DFT results

HSE06@PBE gives a two-dimensional structure of BiSbTe3 (both in-plane lattice constants changed by +0.5%) (remark: doubtful) an electron affinity of 4.20 eV. vdW-DF-cx gives orthorhombic TaTiN2 (Imm2, No. 44) an energy of formation of -1.52 eV/atom. DFT-PBE gives 2H-copper scandium oxide (-1% isotropic strain within the (0001) plane) a calculated band gap of 2.36 eV. When unstrained CuScO2 (phase not stated) is measured, the band gap is 3.5 eV. DFT-PBE gives YPS4 (I-4) a hole mass (harmonic mean over directions) of 0.860 m_e. PBE0 gives In2AlN3 (P3m1) a calculated band gap of 1.84 eV. DFT-PBEsol predicts that B6N5P (R3) (-3.6% biaxial strain in the (0001) plane) has a hole mass (harmonic mean over directions) of 0.748 m_e, an energy relative to the unstrained cell of 53.23 meV/atom and a mean in-plane stress, positive in tension of -37.04 GPa. PET-MAD-S 1.6 (machine-learned potential) gives rhombohedral GeSb2SeTe3 (R3m, No. 160) ([0001] axis strained uniaxially by +1.2%) a volume of 28.6 Å³/atom. DFT-PBE gives PtPd5Ge2Si (Pm) (-2% uniaxial strain along [100]) a volume of 15.2 Å³/atom. DFT-PBEsol gives rhombohedral ScTaC2 (R-3m, No. 166) a lattice constant a of 3.170 Å, a lattice constant c of 15.77 Å, a density of 9.075 g/cm³ and a mean distance to the nearest neighbour of 2.232 Å. DFT-PBEsol predicts that orthorhombic Pd5AuSn2 (Amm2, No. 38) has an energy of formation of -0.45 eV/atom. DFT (LDA) predicts that rhombohedral HAsTe3 (R-3, No. 148) has a density of states within about 0.2 eV of the Fermi level of 0.463 states/eV per atom. MACE-MPA-0+D3(BJ) (machine-learned potential) predicts that monoclinic ordered InTe0.5Se0.5 (Cm, No. 8) (Cm chemical order, 41% hetero-pairs) has an energy of formation of -0.38 eV/atom. DFT-PBEsol predicts that monoclinic ordered Sn0.25Ge0.25Si0.5O2 (C2, No. 5) ([100] axis strained uniaxially by +0.8%) has a mean electron mass of 0.61 m_e. MACE-MPA-0 (machine-learned potential) gives Li2ScSbS4 (C2/m) a lowest optical phonon at the zone centre (negative if imaginary) of 75.60 cm⁻¹. PET-OMat-S (machine-learned potential) predicts that rhombohedral ordered Ge0.2Si0.8 (R3m, No. 160) has a volume of 21.0 Å³/atom. hybrid DFT (HSE06) predicts that cubic germanium(II) telluride has a calculated smallest direct gap of 0.258 eV. PBE+U gives orthorhombic Cu6NiO4 (P2_12_12, No. 18) an energy of formation of -0.60 eV/atom. PBE+rVV10L predicts that a two-dimensional structure of CuZn2I6 has a work function of 5.61 eV. PET-OMAD-S (machine-learned potential) predicts that tetragonal Pb3SnTe4 (P4/mmm, No. 123) has a volume of 32.9 Å³/atom. DFT-PBEsol predicts that cubic Sr2CoMoO6 (Fm-3m, No. 225) (under an applied pressure of 2 GPa) has a calculated band gap of 0.00 eV. DFT (r2SCAN) predicts that GaScAl2O6 (Imm2) has a volume of 9.3 Å³/atom. DFT (r2SCAN) predicts that tetragonal BaTiGe (P4/nmm, No. 129) (+0.8% isotropic strain within the (001) plane) has a density of states within about 0.2 eV of the Fermi level of 1.196 states/eV per atom, an energy relative to the unstrained cell of 0.890 meV/atom and a mean in-plane stress, positive in tension of 0.615 GPa. DFT (r2SCAN) predicts that tetragonal ordered PbS0.25Se0.75 (P4/mmm, No. 123) ([001] axis strained uniaxially by -3%) has a lowest optical phonon at the zone centre (negative if imaginary) of -42.00 cm⁻¹. DFT (r2SCAN) gives 3C-SiC (F-43m) (+3% uniaxial strain along [110]) an energy relative to the unstrained cell of 12.71 meV/atom and a uniaxial stress, positive in tension of 13.44 GPa.